formula; symmetry; method; remark; result; lab value
MgGeN₂ (magnesium germanium nitride); P3m1; RPBE; doubtful; "elastic constant C44 51.59 GPa; Poisson's ratio (Hill average) 0.268; longitudinal speed of sound in a polycrystal 6.909 km/s; transverse speed of sound in a polycrystal 3.887 km/s; elastic Debye temperature 548.8 K"; -
CaZn₃O₄; P3m1; MACE-MPA-0 (machine-learned potential); -; "elastic constant C44 12.49 GPa; Poisson's ratio (Hill average) 0.398"; -
As; Im-3m; r2SCAN; -; "elastic constant C44 27.54 GPa; Poisson's ratio (Hill average) 0.341; longitudinal speed of sound in a polycrystal 4.429 km/s; transverse speed of sound in a polycrystal 2.175 km/s; elastic Debye temperature 273.9 K"; As (phase not stated): Debye temperature 282 K (low-temperature value)
Cu₃AgBr₄; P-43m; GFN1-xTB (tight binding); -; "elastic constant C44 11.87 GPa; Poisson's ratio (Hill average) 0.411; longitudinal speed of sound in a polycrystal 3.481 km/s; transverse speed of sound in a polycrystal 1.355 km/s; elastic Debye temperature 154.2 K"; -
Ti2HfCN2; P-3m1; PET-OMat-S (machine-learned potential); -; "elastic constant C44 172.2 GPa; Poisson's ratio (Hill average) 0.227; longitudinal speed of sound in a polycrystal 7.542 km/s; transverse speed of sound in a polycrystal 4.481 km/s; elastic Debye temperature 672.6 K"; -
InGaNAs; R3m; SevenNet-l3i5 (machine-learned potential); -; elastic constant C44 21.60 GPa; -
GeSi5; P3m1; PET-OMAD-S (machine-learned potential); -; elastic constant C44 43.69 GPa; -
LiYS₂; R-3m; PET-OMat-S (machine-learned potential); -; "elastic constant C44 17.81 GPa; Poisson's ratio (Hill average) 0.261; longitudinal speed of sound in a polycrystal 5.097 km/s; transverse speed of sound in a polycrystal 2.897 km/s; elastic Debye temperature 350.9 K"; -